Lu2Pt2O7 in Fd-3m was studied in r²SCAN, where its median energy of the optical transitions equals 5.772 eV.
SnRb2H5F in I4mm (+1.5% [100] uniaxial strain) was studied in HSE06+BSE, where its median energy of the optical transitions equals 6.266 eV.
cubic magnesium germanide (ε = +2% along [001], all other strain components zero) was studied in LDA, where its median energy of the optical transitions equals 2.577 eV.
ordered GeTe0.5S1.5 in C2 (-1% [010] uniaxial strain) was studied in GGA-PBEsol, where its median energy of the optical transitions equals 4.472 eV, its energy relative to the unstrained cell equals 0.249 meV/atom and its uniaxial stress, positive in tension equals -0.183 GPa.
Within r²SCAN, β-silver aluminate (-0.5% equibiaxial strain in (001)) is found to have a median energy of the optical transitions of 8.415 eV, an energy relative to the unstrained cell of 0.363 meV/atom and a mean in-plane stress, positive in tension of -0.749 GPa.
Ga3Y5N8 in C222 (in the Sc5Ga3N8 lattice) was studied in mBJ, where its median energy of the optical transitions equals 7.765 eV.
Within r²SCAN, potassium cyanide (KCN) in Cc (under 1.5 GPa) is found to have a median energy of the optical transitions of 10.89 eV.
lithium aluminum selenide (LiAlSe2) in Cm was studied in DSH, where its median energy of the optical transitions equals 7.620 eV.
Within MS2, HfZrSi2C4 in P3m1 (+4.5% biaxial strain in the (0001) plane) is found to have a median energy of the optical transitions of 4.513 eV, an energy relative to the unstrained cell of 49.24 meV/atom and a mean in-plane stress, positive in tension of 12.61 GPa.
Within rev-vdW-DF2, 2H-tungsten ditelluride in P6_3/mmc is found to have a median energy of the optical transitions of 3.293 eV.
Within HSE06+BSE, SbTeBr in P3m1 (in the SbSeBr lattice) is found to have a median energy of the optical transitions of 3.191 eV.
ZrSeTe in I212121 (+1% uniaxial strain along [010]) was studied in mBJ, where its median energy of the optical transitions equals 3.816 eV.